According to GGA-PBEsol, HfZr2O6 [I4/mmm] has a bulk modulus of 260 GPa.
At the LDA level, AlB2N3 [R32] shows a volume of 9.7 Å³/atom.
According to vdW-DF, SnSi3O8 [P2/m] has a CBM effective mass of 0.47 m_0.
According to GGA-PBE, CuAu-ordered GaAlN2 [P-4m2] (+1% biaxial strain in the (001) plane) (remark: without LO-TO splitting) has an ω_max(Γ) of 658 cm^-1.
At the r²SCAN level, ordered Hf0.5Ti0.5O2 [I-4m2] shows a volume of 12.7 Å³/atom.
According to GGA-PBEsol, HfNbCrN3 [P3m1] (uniaxially strained by +2% along [0001]) has a net spin moment of 0.38 Bohr magnetons per atom.
At the GGA-PBEsol level, Ba2BiTaO6 [R-3] ((10-10)-plane biaxial strain: -1.5%) shows a strain energy per atom of 3.561 meV per atom and a half-trace of the in-plane stress tensor (compression negative) of -2.684 GPa.
According to optB88-vdW, SnZnO2 [P4mm] (at 4 GPa) has a volume of 14.8 Å³/atom.
According to GGA-PBE, MnP-type PtSi ((100)-plane biaxial strain: +2%) has an electronic density of states near the Fermi level (within about 0.2 eV) of 0.236 states/eV per atom.
According to GGA-PBE, CoNiGeSi [Pmc21] has an electronic density of states near the Fermi level (within about 0.2 eV) of 0.358 states/eV per atom.
At the r²SCAN level, Ca2TiRuO6 [P4/mmm] shows an electronic density of states near the Fermi level (within about 0.2 eV) of 0.311 states/eV per atom.
According to GGA-PBE, HfSn2GeO8 [Cm] has an E_f of -1.96 eV per atom.
According to GGA-PBEsol, Hf2RuNi [Immm] has an electronic density of states near the Fermi level (within about 0.4 eV) of 0.772 states/eV per atom.
At the GGA-PBEsol level, ordered Cd0.5Zn0.5Te [P-4m2] shows a volume of 30.7 Å³/atom.
According to GGA-PBEsol, LuYAl2O6 [P4/mmm] has a CBM effective mass of 0.44 m_0.
According to SevenNet-l3i5+D3(BJ) (machine-learned potential), ordered AgGa0.5Al0.5S2 [Ama2] has an E_f of -0.61 eV per atom.
At the TPSS level, HfTiNbN3 [P-3m1] (uniaxially strained by +3% along [0001]) shows a calculated bandgap of 0.00 eV.
According to LDA+U, Nb3VO8 [Cmmm] (uniaxially strained by -3% along [010]) (remark: not the ground state) has a net spin moment of 0.26 Bohr magnetons per atom.
At the GGA-PBE level, Y2Co3P4 [Ibam] shows a net spin moment of 0.16 Bohr magnetons per atom.
At the GGA-PBE level, Pb2InNbO6 [Amm2] shows a min. optical phonon freq. at Γ (imag. as negative) of 47.41 cm^-1, a mean electronic dielectric constant ε∞ of 5.625 and a polarization-averaged long-wavelength refractive index of 2.372.
At the GGA-PBEsol level, SnGe [Imm2] (+1% uniaxial strain along [010]) shows a calculated bandgap of 0.00 eV.
When unstrained Pd4Se (P-421c) is measured, a = 5.23, c = 5.643 Å and the density is 10.74 g/cm³ (pycnometry). According to r²SCAN, Pd4Se [P-421c] (uniaxially strained by +1.5% along [001]) has a unit cell dimension a of 5.246 Å, a lattice parameter c of 5.782 Å, a calculated density of 10.53 g/cm^3, an average nearest-neighbor distance of 2.465 Å, a minimum first-shell distance around Pd of 2.465 Å and a maximum first-shell bond length around palladium of 3.112 Å.
According to r²SCAN, PdSb4 [Ccce] has a volume of 25.3 Å³/atom.
When Ga (A11, Cmce) is measured, a = 4.52 Å (293 K, on the paper's own axes). When unstrained Ga (orthorhombic, Cmce) is measured, the density is 5.9 g/cm³ (293 K). According to GGA-PBEsol, alpha-Ga ((001)-plane biaxial strain: -3%) has a unit cell dimension a of 4.363 Å, a lattice parameter b of 7.417 Å, a lattice parameter c of 4.625 Å, a calculated density of 6.188 g/cm^3, an average nearest-neighbor distance of 2.453 Å and a minimum first-shell distance around Ga of 2.453 Å.
At the revTPSS level, DyNbS4 [I-4m2] (at 3 GPa) (remark: doubtful) shows an electronic density of states near the Fermi level (within about 0.2 eV) of 0.873 states/eV per atom.
At the LAK level, AgNa2N [P4/mmm] shows a calculated bandgap of 0.00 eV.
According to GGA-PBEsol, TiSnS [P3m1] has a volume of 19.0 Å³/atom.
According to GGA-PBEsol, HfTiGe2 [Cmmm] (+2.25% biaxial strain in the (100) plane) has an electronic density of states near the Fermi level (within about 0.2 eV) of 0.503 states/eV per atom, a strain energy per atom of 8.577 meV per atom and a half-trace of the in-plane stress tensor (compression negative) of 3.582 GPa.
According to GGA-PBEsol, Sr2PbTiO6 [I4/m] has a ΔE (vs. P4/mmm phase) of -63.99 meV per atom.
According to revPBE, ordered Mg0.5Cd0.5Si0.5Ge0.5O3 [R3] ((0001)-plane biaxial strain: +2.25%) (remark: doubtful: it includes the strain energy of another functional's geometry) has a strain energy per atom of 6.216 meV per atom.
At the r²SCAN level, ordered GaP0.5As0.5 [Pmn21] (in the unit cell of In2PAs) (remark: doubtful) shows a ν_VRH of -0.026.
According to Stillinger-Weber (force field), ordered CdS0.2Se0.8 [R3m] ((001)-plane biaxial strain: +2%) has a volume of 27.9 Å³/atom.